First-principles data

Formula  Space group  Case  Functional  Remark  Result
Mg5ZnO6  #12  (100) facet, thickness t = 12.8 Å  PBEsol  -  IP 5.22 eV
TiMoSi2  #11  -  PET-OMat-S (machine-learned potential)  doubtful: it relaxed to a cell whose proportions differ from the given one's by over 8%; without LO-TO splitting  highest optical phonon frequency at Γ 434 1/cm
RuIr  #59  -  PBE  -  formation enthalpy -0.03 eV per atom
TaW5Mo2  #6  neutral V_W (next to 2 Mo, 2 Ta and 4 W), 32-atom supercell  PBEsol  -  D(E) averaged from about 0.4 eV below to about 0.4 eV above E_F 0.542 states/eV per atom
W2MoS4Se2  #8  2D sheet, thickness 1 layer  PBE+D3(BJ)  -  formation enthalpy -0.74 eV per atom
MgZnO2  #187  Cl_O (next to 3 Mg and 2 Zn), 1 of 16 replaced  LDA  doubtful: it includes the strain energy of another functional's geometry  ΔE_sub 4.76 eV
WSSe  -  neutral V_W in a sheet, 36-atom supercell  rev-vdW-DF2  doubtful  IP 4.98 eV
TaNbCo4  #216  neutral Co_Nb, 24-atom supercell  PBEsol  -  average outward relaxation of the first-neighbor shell around the defect -0.047 Å; maximum change in position of a host atom 0.182 Å